- Ba2SbSiAs [P21/m]: DFT-r2SCAN (remark: doubtful) density of states within about 0.2 eV of the Fermi level 0.160 states/eV per atom
- TaTi2S2Se4 [No. 156]: DFT-r2SCAN density of states within about 0.2 eV of the Fermi level 0.329 states/eV per atom
- PtPdSi [No. 38], +3% axial strain along [100] at fixed cross-section: DFT-PBEsol density of states within about 0.2 eV of the Fermi level 0.226 states/eV per atom, energy relative to the unstrained cell 8.421 meV/atom, uniaxial stress, positive in tension 6.358 GPa
- NbW2Ge2Si4 [Fmm2], -2.25% uniaxial strain along [010]: r2SCAN+D3(BJ) density of states within about 0.2 eV of the Fermi level 0.269 states/eV per atom
- Ti2S [No. 194], with the lattice vectors of Ti2Se: WC+SOC density of states within about 0.2 eV of the Fermi level 0.853 states/eV per atom
- GaBNSb [No. 35], with the lattice vectors of GaBNAs: DFT (LDA) density of states within about 0.2 eV of the Fermi level 0.112 states/eV per atom
- Cu4CoAl5 [No. 123]: DFT-PBEsol density of states within about 0.2 eV of the Fermi level 0.331 states/eV per atom, spin polarisation near the Fermi level -9.99 %, largest spin moment on one atom 0.409 μB
- W3Co4Ag [No. 156]: DFT-PBEsol density of states within about 0.2 eV of the Fermi level 1.020 states/eV per atom, spin polarisation near the Fermi level -33.99 %, largest spin moment on one atom 1.693 μB